Bi2CaIn2Sn (Pmc2_1) by r²SCAN+rVV10 => formation energy -0.24 eV per atom
NbNi5Pt2 (Pbam) by r2SCAN meta-GGA => formation energy -0.25 eV per atom
K4Tb3ErS8 (R-3m) by r²SCAN+rVV10 => formation energy -2.20 eV per atom
Ag3Cl2F6In (C2/m) by r2SCAN meta-GGA => formation energy -1.56 eV per atom
KO4Rb2U (C2/m) by r²SCAN+U => formation energy -2.56 eV per atom
Ag2Ba3Pt2Zn4 (P-3m1) by r2SCAN meta-GGA => formation energy -0.41 eV per atom
Ag4Ga3 (R-3) by r2SCAN meta-GGA => formation energy 0.07 eV per atom
AsRuTi (Ima2) by r2SCAN meta-GGA => formation energy -0.79 eV per atom
NZr6 (P-31m) by r2SCAN meta-GGA => formation energy -0.57 eV per atom
As2CoCr (Pmn2_1) by r2SCAN meta-GGA => formation energy -0.26 eV per atom
Ba2Zn17 (R-3m) by r2SCAN meta-GGA => formation energy -0.16 eV per atom
Au2Ba3Ge4 (C2/m) by r2SCAN meta-GGA => formation energy -0.72 eV per atom
Zr3Mn2Ag (P4/mmm) by r2SCAN meta-GGA => formation energy -0.04 eV per atom
Fe2VGa (P4/mmm) by r2SCAN meta-GGA => formation energy -0.10 eV per atom
CaPd7Pt2Sr2 (R-3m) by r2SCAN meta-GGA => formation energy -0.54 eV per atom
Na2CuV2O4F6·2H2O (P2_1/c) by r²SCAN+U => formation energy -2.14 eV per atom
Ra2EuNbO6 (Fm-3m) by r2SCAN meta-GGA => formation energy -3.13 eV per atom
PoPt2Se3 (C2/m) by r²SCAN+rVV10 => formation energy -0.35 eV per atom
Ga2MnPd (P4/mmm) by r2SCAN meta-GGA => formation energy -0.38 eV per atom
Cd3Li2O12Se4 (P-1) by r2SCAN meta-GGA => formation energy -1.28 eV per atom
GaPd2Pt5 (Pbam) by r2SCAN meta-GGA => formation energy -0.25 eV per atom
C18H10F8 (P-1) by r²SCAN+rVV10 => formation energy -0.50 eV per atom
Er2RuIn (P4/mmm) by r2SCAN meta-GGA => formation energy -0.61 eV per atom
LaNi2Sb2Sr (P-3m1) by r2SCAN meta-GGA => formation energy -0.86 eV per atom